Relaxed structures from a DFT study of an O vacancy near the interface of amorphous HfO2 on monolayer MoS2

They can include metastable forms and reference structures, such as a clean host or a free molecule. Learned potentials proposed many of the starting structures, and made any amorphous part.

A reaction's end (H10Hf46Mo16O95S32, charge +2), relaxed in r2SCAN+rVV10:
199
Lattice="12.6898 0 0 0 10.9897 0 0 0 19.6023" pbc="T T T"
S 1.449 1.417 1.54
S 4.599 1.421 1.542
S 7.771 1.416 1.504
S 10.974 1.423 1.536
S 9.387 4.141 1.518
S 12.564 4.146 1.529
S 6.184 4.154 1.522
S 1.456 6.902 1.522
S 7.773 6.905 1.499
S 10.969 6.887 1.481
S 3.041 9.673 1.527
S 6.189 9.669 1.538
S 9.38 9.68 1.502
S 12.576 9.665 1.487
S 3.025 4.158 1.569
S 4.584 6.931 1.563
Mo 9.369 5.99 3.048
Mo 10.98 8.731 3.022
Mo 3.023 0.5 3.104
Mo 6.199 0.504 3.088
Mo 9.364 0.508 3.064
Mo 12.55 0.484 3.083
Mo 1.442 3.239 3.117
Mo 4.619 3.247 3.107
Mo 7.785 3.247 3.065
Mo 10.97 3.251 3.096
Mo 3.024 5.994 3.112
Mo 6.199 5.993 3.07
Mo 12.553 5.99 3.067
Mo 1.453 8.736 3.067
Mo 7.781 8.737 3.057
Mo 4.616 8.757 3.102
S 1.419 1.392 4.649
S 7.784 1.425 4.633
S 10.938 1.401 4.644
S 6.219 4.174 4.636
S 9.366 4.174 4.628
S 1.433 6.914 4.645
S 4.633 6.915 4.641
S 7.791 6.911 4.617
S 10.945 6.911 4.584
S 9.389 9.628 4.562
S 12.55 9.622 4.598
S 6.22 9.659 4.65
S 4.619 1.409 4.659
S 3.042 4.164 4.68
S 12.544 4.183 4.652
S 3.018 9.652 4.654
H 9.029 10.188 6.606
H 11.309 7.259 6.946
H 9.076 3.395 7.138
O 2.671 1.918 7.261
H 5.513 6.589 7.336
O 11.991 10.612 7.303
O 9.215 10.787 7.341
O 12.215 2.55 7.403
H 4.663 2.584 7.432
O 12.152 7.382 7.402
Hf 10.861 1.158 7.531
O 3.546 6.702 7.451
O 5.266 3.327 7.655
O 1.743 4.766 7.679
O 4.262 9.694 7.836
O 9.012 2.854 7.946
O 5.973 5.966 7.925
O 1.848 9.594 7.962
Hf 3.774 4.862 8.223
Hf 2.941 0.279 8.322
Hf 1.242 2.836 8.334
H 4.983 0.86 8.409
O 11.069 4.917 8.39
O 7.506 8.869 8.42
Hf 12.587 9.16 8.445
Hf 0.153 5.743 8.605
Hf 3.213 8.105 8.723
Hf 6.898 2.603 8.773
Hf 5.913 10.04 8.879
O 7.363 0.63 9.091
O 1.284 7.42 9.131
O 1.114 1.077 9.283
O 9.064 6.407 9.348
Hf 7.123 6.938 9.324
Hf 9.05 10.02 9.336
O 10.45 0.668 9.409
O 10.647 8.814 9.381
O 3.122 3.309 9.503
O 7.413 4.467 9.532
Hf 9.619 4.4 9.61
O 5.27 8.079 9.618
O 0.719 4.178 10.022
O 3.618 5.748 10.005
O 3.155 0.051 10.297
O 12.125 6.499 10.421
O 0.431 9.643 10.361
O 5.908 2.536 10.468
O 11.083 3.194 10.609
O 8.46 2.583 10.759
O 8.367 8.501 10.8
O 5.78 10.531 10.784
Hf 10.151 7.343 10.929
O 3.03 8.237 10.885
O 6.503 6.253 11.141
Hf 1.118 0.47 11.204
Hf 0.835 7.85 11.23
O 8.761 10.918 11.226
Hf 10.257 1.533 11.261
Hf 2.716 4.035 11.332
O 10.187 5.337 11.383
Hf 4.558 6.866 11.439
Hf 7 1.044 11.458
Hf 6.73 4.175 11.571
Hf 12.135 4.684 11.677
O 1.448 5.591 11.944
Hf 4.001 10.121 11.87
O 1.755 2.301 12.039
O 11.988 0.744 12.145
O 4.75 4.5 12.115
O 11.576 8.239 12.094
O 5.258 8.572 12.475
O 2.057 10.283 12.524
Hf 8.188 9.296 12.734
O 4.592 0.622 12.966
O 6.781 2.492 12.978
O 8.127 4.684 12.992
O 9.222 7.406 12.963
O 1.413 7.934 13.092
O 9.718 1.719 13.211
O 7.15 10.93 13.221
O 3.689 6.631 13.279
O 12.289 3.581 13.353
O 9.897 9.849 13.459
O 2.719 4.068 13.605
O 12.132 6.153 13.637
Hf 1.719 6.109 14.033
Hf 10.997 7.973 14.047
Hf 11.109 0.387 14.114
Hf 1.305 2.61 14.141
O 5.961 5.998 14.176
Hf 8.486 3.043 14.269
Hf 8.011 6.306 14.381
Hf 5.038 7.85 14.384
O 7.177 8.342 14.406
Hf 1.548 9.487 14.421
Hf 5.84 0.89 14.472
Hf 4.55 4.54 14.46
O 12.191 9.635 14.516
O 1.694 0.571 14.674
O 3.505 9.123 14.847
O 4.726 2.536 15.084
O 9.954 6.199 15.116
Hf 11.514 4.8 15.184
O 12.404 1.772 15.319
O 0.88 4.572 15.316
O 10.143 3.281 15.418
O 1.304 7.556 15.419
O 7.469 1.813 15.5
O 7.764 4.551 15.481
O 3.308 5.754 15.543
O 5.655 10.254 15.616
O 10.126 0.563 15.781
O 9.901 8.733 15.85
O 2.226 2.63 16.096
O 11.937 6.552 16.435
O 5.194 7.796 16.405
O 7.812 6.942 16.461
O 5.24 4.524 16.571
Hf 7.048 8.905 16.631
Hf 1.243 0.746 16.719
O 1.587 9.698 16.66
Hf 3.837 9.525 16.873
Hf 11.186 2.098 17.023
Hf 4.191 2.494 17.072
Hf 10.118 7.135 17.099
O 8.038 10.558 17.11
O 11.78 4.092 17.15
O 3.304 0.554 17.28
Hf 1.179 4.01 17.295
Hf 7.163 5.085 17.316
Hf 0.764 7.744 17.286
Hf 10.215 10.207 17.338
O 12.025 0.141 17.379
Hf 7.716 1.577 17.477
Hf 3.751 6 17.484
O 3.006 7.93 17.823
O 5.766 1.574 17.855
O 1.565 5.938 17.885
O 11.534 8.49 17.937
O 0.502 2.231 18
O 7.801 3.451 18.116
O 3.207 4.008 18.061
O 5.6 9.515 18.135
O 9.709 1.278 18.174
O 9.124 5.678 18.213
O 8.861 8.539 18.22
O 5.641 6.059 18.517
H 5.774 10.405 18.481
H 9.506 4.904 18.645
H 5.808 6.792 19.121
H 8.74 8.374 19.162

A reaction's end (H10Hf46Mo16O95S32, charge +2), relaxed in r2SCAN+rVV10:
199
Lattice="12.6898 0 0 0 10.9897 0 0 0 19.6023" pbc="T T T"
S 1.393 1.371 1.535
S 4.544 1.378 1.539
S 7.714 1.374 1.5
S 10.918 1.379 1.533
S 6.127 4.113 1.517
S 9.331 4.102 1.512
S 12.508 4.106 1.523
S 10.915 6.849 1.48
S 1.4 6.861 1.52
S 7.718 6.864 1.494
S 2.985 9.629 1.525
S 6.134 9.626 1.538
S 9.325 9.636 1.506
S 12.519 9.621 1.488
S 2.968 4.113 1.563
S 4.529 6.882 1.556
Mo 9.314 5.95 3.043
Mo 10.924 8.689 3.026
Mo 12.495 0.44 3.079
Mo 2.969 0.457 3.101
Mo 6.142 0.462 3.087
Mo 9.307 0.465 3.061
Mo 1.385 3.196 3.109
Mo 4.562 3.203 3.103
Mo 7.728 3.207 3.059
Mo 10.913 3.211 3.089
Mo 2.968 5.948 3.106
Mo 6.145 5.95 3.068
Mo 12.497 5.948 3.065
Mo 1.397 8.694 3.067
Mo 4.56 8.71 3.097
Mo 7.727 8.694 3.055
S 1.362 1.35 4.642
S 7.728 1.385 4.628
S 10.88 1.361 4.636
S 6.161 4.13 4.634
S 9.31 4.134 4.621
S 12.488 4.14 4.645
S 1.38 6.869 4.643
S 4.575 6.869 4.637
S 7.739 6.868 4.61
S 10.889 6.867 4.585
S 2.967 9.608 4.649
S 6.163 9.614 4.647
S 9.33 9.588 4.568
S 12.495 9.582 4.6
S 4.562 1.369 4.66
S 2.984 4.117 4.673
H 8.873 10.201 6.638
H 11.253 7.27 6.98
H 9.122 3.488 7.141
H 5.758 6.561 7.178
O 2.453 1.904 7.273
O 11.955 10.627 7.316
O 12.096 2.566 7.362
O 12.113 7.413 7.398
O 9.167 10.778 7.353
Hf 10.782 1.159 7.496
O 6.538 6.239 7.649
O 3.739 6.585 7.591
O 1.679 4.723 7.652
O 5.322 3.569 7.815
O 1.823 9.549 7.832
O 9.002 2.94 7.939
O 4.271 9.923 7.906
Hf 2.694 0.29 8.328
H 4.532 1.566 8.307
Hf 3.691 4.669 8.279
O 11.069 4.947 8.329
Hf 1.065 2.856 8.371
O 7.6 8.892 8.437
Hf 12.57 9.167 8.425
Hf 0.149 5.769 8.588
Hf 3.255 8.13 8.632
Hf 6.875 2.827 8.726
Hf 5.994 9.991 8.848
O 7.078 0.756 8.886
H 4.516 1.362 9.04
O 1.352 7.409 9.081
O 0.945 1.054 9.294
Hf 7.243 6.933 9.322
Hf 9.108 10.013 9.348
O 10.403 0.707 9.392
O 9.197 6.473 9.363
O 10.693 8.851 9.418
O 5.317 8.049 9.541
O 2.966 3.219 9.584
Hf 9.672 4.447 9.603
O 7.506 4.605 9.6
O 0.582 4.21 9.956
O 3.729 5.568 10.122
O 3.088 0.134 10.295
O 0.485 9.64 10.329
O 12.167 6.543 10.417
O 5.9 2.647 10.474
O 11.059 3.198 10.621
O 5.749 10.537 10.716
O 8.422 2.615 10.795
O 3.076 8.278 10.756
O 8.419 8.516 10.824
Hf 10.206 7.362 10.978
Hf 1.087 0.509 11.235
O 6.501 6.274 11.181
Hf 0.888 7.87 11.196
O 8.662 10.971 11.152
Hf 10.192 1.56 11.26
Hf 6.904 1.102 11.441
Hf 2.881 4.025 11.441
O 10.243 5.361 11.404
Hf 4.595 6.949 11.361
Hf 6.795 4.213 11.617
Hf 12.176 4.684 11.677
O 1.495 5.52 11.94
Hf 4 10.203 11.851
O 11.953 0.75 12.126
O 1.758 2.302 12.08
O 11.648 8.268 12.113
O 4.833 4.346 12.271
O 5.222 8.638 12.473
O 2.068 10.297 12.516
Hf 8.198 9.325 12.733
O 4.706 0.733 12.841
O 6.838 2.51 13.011
O 8.202 4.706 13.024
O 9.267 7.431 12.984
O 1.502 7.933 13.051
O 9.731 1.736 13.224
O 3.732 6.604 13.181
O 7.161 10.95 13.202
O 12.306 3.595 13.373
O 9.917 9.883 13.422
O 12.182 6.175 13.643
O 2.746 4.068 13.661
Hf 1.759 6.114 14.017
Hf 11.123 0.409 14.108
Hf 11.037 7.986 14.056
Hf 1.319 2.62 14.163
O 6 5.995 14.192
Hf 8.52 3.059 14.295
Hf 8.042 6.328 14.394
Hf 5.029 7.817 14.352
O 7.175 8.357 14.379
Hf 1.571 9.49 14.411
Hf 5.886 0.928 14.465
Hf 4.603 4.522 14.471
O 12.217 9.659 14.505
O 1.725 0.578 14.676
O 3.533 9.14 14.829
O 4.733 2.52 15.106
O 9.986 6.206 15.123
Hf 11.55 4.816 15.186
O 12.426 1.774 15.327
O 0.916 4.596 15.334
O 10.178 3.292 15.434
O 1.314 7.572 15.39
O 7.481 1.831 15.523
O 7.791 4.57 15.5
O 3.388 5.845 15.499
O 5.67 10.32 15.623
O 10.142 0.576 15.777
O 9.93 8.748 15.834
O 2.237 2.633 16.118
O 11.964 6.57 16.43
O 5.224 7.838 16.372
O 7.836 6.969 16.456
O 5.263 4.525 16.582
Hf 7.06 8.93 16.606
O 1.607 9.705 16.644
Hf 1.256 0.751 16.724
Hf 3.865 9.545 16.856
Hf 11.204 2.114 17.029
Hf 4.206 2.492 17.095
Hf 10.143 7.152 17.099
O 8.054 10.576 17.105
O 11.803 4.11 17.157
O 3.316 0.56 17.297
Hf 1.196 4.018 17.31
Hf 7.185 5.105 17.326
Hf 0.788 7.76 17.27
Hf 10.23 10.223 17.331
O 12.041 0.15 17.381
Hf 7.723 1.588 17.506
Hf 3.773 6.018 17.468
O 3.035 7.946 17.801
O 5.777 1.591 17.899
O 1.596 5.957 17.864
O 11.561 8.504 17.928
O 0.512 2.237 18.009
O 7.814 3.469 18.127
O 3.227 4.03 18.055
O 5.624 9.515 18.126
O 9.724 1.293 18.175
O 9.147 5.695 18.21
O 8.891 8.558 18.207
O 5.658 6.109 18.499
H 5.798 10.395 18.498
H 9.528 4.925 18.649
H 5.822 6.858 19.084
H 8.776 8.425 19.155

A reaction's end (H10Hf46Mo16O95S32, charge +2), relaxed in r2SCAN+rVV10:
199
Lattice="12.6898 0 0 0 10.9897 0 0 0 19.6023" pbc="T T T"
S 1.438 1.437 1.538
S 4.585 1.444 1.542
S 7.753 1.438 1.5
S 10.962 1.444 1.531
S 6.169 4.176 1.527
S 9.374 4.16 1.517
S 12.552 4.166 1.528
S 1.446 6.921 1.522
S 7.757 6.923 1.492
S 10.959 6.906 1.476
S 3.029 9.693 1.526
S 6.172 9.692 1.536
S 9.368 9.7 1.491
S 12.566 9.685 1.481
S 3.014 4.178 1.571
S 4.574 6.95 1.562
Mo 9.357 6.013 3.041
Mo 7.77 8.757 3.045
Mo 10.969 8.751 3.014
Mo 3.011 0.521 3.104
Mo 6.183 0.526 3.087
Mo 9.349 0.526 3.054
Mo 12.539 0.503 3.077
Mo 1.429 3.26 3.115
Mo 4.604 3.265 3.111
Mo 7.772 3.268 3.064
Mo 10.956 3.272 3.093
Mo 3.015 6.014 3.112
Mo 6.187 6.018 3.075
Mo 12.54 6.009 3.066
Mo 1.44 8.757 3.065
Mo 4.602 8.774 3.101
S 1.406 1.412 4.647
S 7.773 1.443 4.629
S 10.921 1.415 4.635
S 6.205 4.195 4.637
S 9.354 4.198 4.625
S 1.423 6.934 4.645
S 7.785 6.938 4.607
S 10.932 6.934 4.582
S 9.376 9.646 4.551
S 12.536 9.642 4.593
S 6.21 9.677 4.646
S 4.605 1.429 4.664
S 3.027 4.182 4.682
S 12.53 4.202 4.651
S 4.618 6.937 4.65
S 3.005 9.672 4.651
H 8.938 10.156 6.617
H 11.308 7.249 6.997
H 9.117 3.471 7.098
O 2.551 1.916 7.318
H 6.378 5.402 7.271
O 11.97 10.589 7.324
O 9.177 10.769 7.324
O 12.142 2.517 7.378
O 12.164 7.375 7.431
Hf 10.808 1.111 7.489
O 6.734 6.261 7.528
O 3.729 6.461 7.555
O 1.694 4.637 7.713
O 5.469 3.632 7.835
O 4.257 9.648 7.791
O 9.002 2.929 7.901
O 1.863 9.542 7.934
Hf 3.71 4.601 8.247
Hf 2.926 0.255 8.311
O 11.112 4.909 8.336
H 4.881 0.822 8.409
Hf 1.099 2.751 8.385
O 7.543 8.921 8.429
Hf 12.622 9.153 8.457
Hf 0.189 5.729 8.602
Hf 3.295 8.005 8.642
Hf 6.965 2.707 8.709
Hf 5.916 10.063 8.794
O 7.28 0.672 9.021
O 1.356 7.361 9.108
O 1.023 0.988 9.303
O 9.177 6.47 9.335
Hf 7.211 6.975 9.257
Hf 9.04 10.04 9.349
O 10.368 0.724 9.386
O 10.669 8.874 9.413
O 5.294 7.973 9.546
O 7.488 4.516 9.584
Hf 9.661 4.485 9.565
O 3.188 3.106 9.674
O 0.712 4.124 10.065
O 3.622 5.582 10.068
H 4.762 2.574 10.205
O 3.13 0.056 10.293
O 5.74 2.537 10.427
O 12.151 6.492 10.402
O 0.479 9.588 10.381
O 10.995 3.209 10.616
O 5.774 10.435 10.713
O 8.253 2.546 10.788
O 3.082 8.22 10.809
O 8.408 8.512 10.816
Hf 10.192 7.385 10.939
O 6.535 6.235 11.132
Hf 1.096 0.448 11.226
Hf 0.9 7.798 11.214
O 8.68 10.942 11.22
Hf 10.171 1.543 11.259
Hf 2.715 4.035 11.407
O 10.201 5.372 11.383
Hf 4.604 6.835 11.367
Hf 6.872 0.995 11.496
Hf 6.805 4.198 11.61
Hf 12.12 4.681 11.695
Hf 4.001 10.097 11.831
O 1.42 5.588 11.959
O 11.921 0.734 12.088
O 1.728 2.262 12.093
O 11.637 8.215 12.112
O 4.803 4.405 12.173
O 5.245 8.552 12.47
O 2.101 10.293 12.543
Hf 8.193 9.287 12.738
O 4.781 0.666 12.774
O 6.782 2.502 13.003
O 8.179 4.684 13.011
O 9.243 7.412 12.985
O 1.476 7.935 13.079
O 9.709 1.735 13.216
O 3.704 6.571 13.207
O 7.187 10.927 13.253
O 12.275 3.579 13.369
O 9.912 9.85 13.428
O 2.71 4.063 13.612
O 12.146 6.152 13.661
Hf 1.728 6.112 14.035
Hf 11.018 7.97 14.049
Hf 11.104 0.389 14.098
Hf 1.295 2.6 14.161
O 5.986 5.967 14.166
Hf 8.488 3.036 14.296
Hf 4.568 4.514 14.43
Hf 8.026 6.316 14.4
Hf 5.009 7.787 14.354
O 7.16 8.333 14.399
Hf 1.558 9.483 14.423
Hf 5.848 0.904 14.471
O 12.203 9.65 14.496
O 1.711 0.568 14.685
O 3.518 9.11 14.835
O 4.687 2.502 15.067
O 9.966 6.189 15.131
Hf 11.522 4.795 15.202
O 12.403 1.758 15.318
O 0.892 4.573 15.332
O 10.146 3.271 15.436
O 1.281 7.559 15.41
O 7.447 1.808 15.516
O 7.773 4.553 15.491
O 3.356 5.803 15.502
O 5.639 10.296 15.629
O 10.123 0.553 15.767
O 9.916 8.725 15.839
O 2.218 2.622 16.112
O 5.203 7.803 16.379
O 11.945 6.532 16.465
O 7.814 6.942 16.461
O 5.245 4.495 16.554
Hf 7.039 8.901 16.609
Hf 1.243 0.735 16.73
O 1.593 9.69 16.656
Hf 3.847 9.525 16.861
Hf 11.183 2.086 17.025
Hf 4.188 2.487 17.074
Hf 10.124 7.132 17.107
O 8.033 10.552 17.093
O 11.783 4.077 17.161
O 3.302 0.546 17.288
Hf 1.177 3.999 17.311
Hf 7.164 5.076 17.32
Hf 0.768 7.74 17.29
Hf 10.211 10.201 17.33
O 12.022 0.131 17.373
Hf 7.701 1.561 17.499
Hf 3.754 5.998 17.465
O 3.015 7.923 17.805
O 5.755 1.579 17.88
O 1.581 5.934 17.874
O 11.54 8.49 17.934
O 0.499 2.216 18.01
O 7.807 3.442 18.112
O 3.212 4.008 18.051
O 5.603 9.486 18.131
O 9.704 1.261 18.169
O 9.121 5.674 18.211
O 8.867 8.541 18.212
O 5.634 6.056 18.5
H 5.779 10.36 18.514
H 9.503 4.907 18.655
H 5.794 6.78 19.118
H 8.742 8.392 19.156

A reaction's end (H10Hf46Mo16O95S32, charge +2), relaxed in r2SCAN+rVV10:
199
Lattice="12.6898 0 0 0 10.9897 0 0 0 19.6023" pbc="T T T"
S 1.395 1.382 1.534
S 4.543 1.389 1.538
S 7.714 1.385 1.496
S 10.919 1.39 1.53
S 6.126 4.126 1.516
S 9.332 4.112 1.508
S 12.509 4.116 1.521
S 1.401 6.872 1.517
S 7.717 6.876 1.488
S 10.917 6.86 1.475
S 2.986 9.64 1.524
S 6.131 9.638 1.537
S 9.326 9.649 1.499
S 12.52 9.632 1.484
S 2.969 4.124 1.562
S 4.529 6.895 1.553
Mo 9.314 5.962 3.036
Mo 7.728 8.706 3.049
Mo 10.925 8.701 3.021
Mo 2.969 0.468 3.101
Mo 6.142 0.474 3.084
Mo 9.307 0.476 3.056
Mo 12.495 0.451 3.076
Mo 1.385 3.207 3.108
Mo 4.561 3.214 3.102
Mo 7.73 3.218 3.055
Mo 10.914 3.222 3.086
Mo 2.97 5.96 3.104
Mo 6.145 5.966 3.066
Mo 12.498 5.959 3.062
Mo 1.397 8.705 3.065
Mo 4.56 8.719 3.097
S 1.362 1.361 4.641
S 7.73 1.396 4.624
S 10.879 1.37 4.633
S 6.164 4.143 4.628
S 9.311 4.147 4.618
S 12.487 4.15 4.643
S 1.38 6.881 4.64
S 4.575 6.879 4.642
S 7.742 6.883 4.602
S 10.888 6.878 4.58
S 2.966 9.618 4.647
S 6.165 9.625 4.644
S 9.331 9.599 4.562
S 12.494 9.592 4.596
S 4.563 1.38 4.66
S 2.983 4.13 4.672
H 8.866 10.174 6.651
H 11.244 7.286 6.972
H 9.114 3.48 7.153
H 6.313 5.445 7.239
O 2.444 1.919 7.278
O 11.944 10.623 7.312
O 12.07 2.559 7.363
O 12.103 7.422 7.396
O 9.16 10.756 7.361
Hf 10.763 1.146 7.497
O 6.733 6.266 7.523
O 1.641 4.715 7.647
O 3.686 6.559 7.609
O 5.383 3.709 7.826
O 1.818 9.562 7.827
O 8.994 2.93 7.949
O 4.268 9.936 7.903
Hf 2.692 0.3 8.326
H 4.568 1.531 8.252
Hf 3.648 4.67 8.289
O 11.048 4.952 8.32
Hf 1.036 2.853 8.374
O 7.616 8.866 8.446
Hf 12.569 9.171 8.427
Hf 0.129 5.773 8.585
Hf 3.248 8.133 8.608
Hf 6.88 2.807 8.748
Hf 6.003 9.968 8.827
O 7.057 0.744 8.85
H 4.511 1.476 9.008
O 1.339 7.417 9.077
O 0.935 1.045 9.291
Hf 7.241 6.898 9.277
O 10.395 0.696 9.396
O 9.199 6.474 9.39
O 10.702 8.845 9.431
Hf 9.111 9.996 9.363
O 5.318 8.018 9.504
O 2.946 3.211 9.596
Hf 9.669 4.45 9.607
O 7.501 4.6 9.599
O 0.547 4.204 9.942
O 3.73 5.549 10.141
O 3.097 0.158 10.291
O 0.491 9.642 10.334
O 12.167 6.536 10.424
O 5.884 2.632 10.476
O 11.039 3.191 10.624
O 3.084 8.293 10.73
O 5.757 10.503 10.697
O 8.394 2.605 10.784
O 8.441 8.524 10.845
Hf 10.208 7.357 10.994
Hf 1.085 0.513 11.235
O 6.498 6.262 11.16
Hf 0.886 7.869 11.191
O 8.64 10.975 11.155
Hf 10.174 1.553 11.261
Hf 4.603 6.968 11.333
O 10.247 5.355 11.414
Hf 6.87 1.083 11.465
Hf 2.905 4.015 11.459
Hf 6.801 4.204 11.623
Hf 12.177 4.673 11.677
Hf 4.004 10.209 11.837
O 1.495 5.495 11.94
O 11.949 0.751 12.119
O 1.76 2.299 12.09
O 11.66 8.265 12.122
O 4.848 4.298 12.291
O 5.21 8.637 12.476
O 2.082 10.307 12.514
Hf 8.208 9.321 12.745
O 4.769 0.744 12.794
O 6.85 2.505 13.023
O 8.208 4.701 13.025
O 9.277 7.428 13
O 1.524 7.931 13.039
O 3.739 6.58 13.146
O 9.732 1.735 13.227
O 7.176 10.942 13.226
O 12.306 3.59 13.38
O 9.93 9.881 13.422
O 12.192 6.172 13.644
O 2.752 4.064 13.674
Hf 1.767 6.11 14.008
Hf 11.129 0.408 14.107
Hf 11.05 7.981 14.065
Hf 1.321 2.617 14.169
O 6.008 5.979 14.183
Hf 8.525 3.057 14.302
Hf 5.016 7.787 14.346
Hf 8.046 6.325 14.398
O 7.166 8.348 14.378
Hf 1.582 9.489 14.406
Hf 5.897 0.928 14.477
Hf 4.613 4.507 14.471
O 12.228 9.659 14.507
O 1.735 0.577 14.678
O 3.543 9.139 14.826
O 4.728 2.505 15.109
O 9.989 6.194 15.128
Hf 11.557 4.812 15.185
O 12.432 1.769 15.332
O 0.926 4.598 15.338
O 10.185 3.285 15.438
O 1.321 7.572 15.38
O 7.483 1.828 15.533
O 7.794 4.565 15.504
O 3.415 5.873 15.48
O 5.669 10.331 15.64
O 10.148 0.571 15.777
O 9.93 8.742 15.834
O 2.238 2.629 16.124
O 11.97 6.578 16.416
O 5.228 7.835 16.364
O 7.838 6.963 16.457
O 5.266 4.516 16.579
Hf 7.062 8.923 16.601
O 1.613 9.703 16.639
Hf 1.257 0.748 16.727
Hf 3.873 9.546 16.854
Hf 11.206 2.111 17.032
Hf 4.207 2.488 17.102
Hf 10.147 7.146 17.099
O 8.056 10.571 17.105
O 11.807 4.112 17.158
O 3.317 0.557 17.304
Hf 1.199 4.017 17.314
Hf 7.188 5.1 17.329
Hf 0.794 7.762 17.261
Hf 10.232 10.219 17.331
O 12.043 0.146 17.384
Hf 7.723 1.581 17.517
Hf 3.777 6.023 17.459
O 3.041 7.946 17.797
O 5.777 1.592 17.91
O 1.602 5.959 17.854
O 11.565 8.5 17.925
O 0.511 2.235 18.012
O 7.82 3.465 18.128
O 3.23 4.034 18.051
O 5.63 9.494 18.129
O 9.727 1.286 18.176
O 9.147 5.694 18.212
O 8.896 8.554 18.206
O 5.658 6.109 18.494
H 5.809 10.364 18.518
H 9.528 4.925 18.656
H 5.821 6.864 19.072
H 8.775 8.41 19.151
